DFT results

Calculations on a free-standing 0.79 nm thick (0001) film of Co [P63/mmc] (4 atomic layers, with 9.6 H atoms/nm² adsorbed in an ordered layer on the top face, 300 K, current along [1-100]) with DFT-PBEsol (remark: not checked against measurements; for the clean film: a lower magnetic state may have been missed) yield a ballistic conductance ratio G/G_clean (same crystallographic direction) of 0.989.
With rev-vdW-DF2, we obtain for the reaction Ni(CH2CHCH2)(Cp)* → Ni(CH2CHCH2)* + (Cp)* on Ni-terminated δ-Ni2Si(100) (axes b < a < c) precovered with 4.8 I per nm² (periodic surface cell of 1.05 square nanometres) (remark: this method missed its lab check on clean surfaces' barriers; the layer rearranges into a higher form than its reference, and a lower one may exist) a transition-state energy relative to the adsorbed reactant of 0.90 eV and a transition-state level on the energy profile, with the gas-phase reactant as zero of 0.06 eV.
Calculations on a vanadium-for-gallium substitution in zincblende GaAs [F4̄3m] (charge 0, spin 1, about Td symmetry, nucleus: As with 3 Ga at 2.45 to 2.46 Å and 1 V at 2.47 Å, 2.47 Å from the atom with the most spin, mean of 4 alike) with DFT-HSE06 (remark: the isotropic part lacks core polarization; in a test radical the isotropic part was over 25% off the all-electron value) yield a ⁷⁵As principal hyperfine coupling constant of smallest magnitude of -44.9 MHz, a ⁷⁵As A-tensor principal value (second largest in magnitude) of -44.9 MHz and a largest-magnitude principal value of the ⁷⁵As hyperfine tensor of -70.4 MHz.
Calculations on a Ga atom (bonded to 3 N at 1.86 to 1.87 Å; 2.4 Å from the defect's centre; 6.0 Å into the GaN from the interface at the Ga face (0001) of GaN) at an N vacancy (charge +3; 6.2 Å into the GaN from the interface at the N face (000-1) of GaN) in a stack of pseudomorphic Al0.25Ga0.75N on GaN(0001) with PBEsol ΔSCF on HSE06 geometries (remark: atoms' shifts narrowly missed their lab check; one small model of the interface; the alloy is an ordered stand-in; a final state kept from drawing electrons into an empty level) yield a shift in the gallium 2p core-electron binding energy from its mean inside the pristine GaN of 1.70 eV, an initial-state component of the Ga 2p binding-energy shift, referenced to the average peak position inside the pristine GaN of 1.92 eV and a final-state contribution to the Ga 2p binding-energy shift relative to the mean line inside defect-free GaN of -0.22 eV.
Calculations on Mg on Ti's site in rutile TiO2 [P42/mnm] (net spin 1 μB at charge -1 and 0 μB at charge -2) with DFT-HSE06 (remark: one charge is never the lowest (negative U); depends on the cell's size; such values missed their lab check) yield an effective vibrational quantum ħΩ at charge -1 along the generalized coordinate Q between charge states -1 and -2 of 28 meV, a Franck–Condon shift d_FC in charge state -2, from the geometry of charge state -1 of 1.52 eV, a Huang–Rhys factor in charge state -2, starting from the geometry of charge state -1 of 42, an effective vibrational quantum ħΩ at charge -2 along the generalized coordinate Q between charge states -1 and -2 of 32 meV and a photoluminescence linewidth at 0 K for recombination of a conduction-band electron with the defect in charge state -1 of 0.55 eV.
With HSE06 on r2SCAN geometries, we obtain for a Zn atom (bonded to 4 O; 3.70 Å from the defect) at an O vacancy holding two H (charge +2; as one H on metal and a hydroxyl; the missing O was bonded to 1 In, 1 Ga and 2 Zn; nearest metals Ga at 1.9 Å, Zn at 2.0 Å, In at 2.6 Å, Ga at 3.3 Å and Zn at 3.5 Å) in amorphous multicomponent oxide with In, Ga and Zn cations in a mole ratio of 1:1:4 (remark: such values missed their lab check; a learned potential made the glass; the structure isn't a minimum in HSE06) a ⁶⁷Zn C_Q of 36.5 MHz.
With ωB97X-D3(BJ), we obtain for the gas-phase proton-transfer reaction PtF₆ + N₂H₄ → Pt(NH₂NH)F₅ + HF a r(H–F) for the bond formed in the second product of 0.93 Å and a Mayer bond order of the second product's new hydrogen–fluorine bond of 0.97.
Calculations on an O atom (bonded to 4 Zn at 1.87 to 2.05 Å) in amorphous gallium-zinc oxide (1:5 Ga:Zn) (sample 7, generated by quenching, no defect introduced) with LAK on r2SCAN geometries (remark: such values missed their lab check; a learned potential made the glass) yield a C_Q (e²qQ/h) of ¹⁷O of 2.48 MHz.